Calculated properties

- CaZnO2 (P4/mmm, tetragonal): DFT (PBEsol) formation energy from the elements -2.0 eV atom⁻¹
- SrCaGaSbO6 (I-4): mBEEF formation energy from the elements -2.5 eV atom⁻¹